First-principles data

Crystal, Space group, System, Theory, Remark, "Formation energy above that of the most favorable P site, at the Zr-rich extreme where the formation energy of a native defect falls to zero [eV]", "Formation energy above that of the most favorable P site, at the Si-rich extreme where the formation energy of a native defect falls to zero [eV]", ΔEf relative to the most stable P site (midpoint chemical potentials) [eV]
ZrSi2, Cmcm, "added P atom, having taken the site of one Si, which it pushed off", DFT (PBEsol), not checked against measurements; a host atom left its site as it relaxed, 4.13, 2.34, 3.22